Calculated properties

Calculations on a PtNiO3(11-20) slab [R-3] (5.1 Å film) with r2SCAN+rVV10 (remark: not the ground state; doubtful: it includes the strain energy of another functional's geometry) yield a specific surface energy of 1.99 J m⁻². Calculations on Cu4Si2Se5S [Cm] with N12 yield a hole effective mass (harmonic mean over directions) of 0.715 m_0.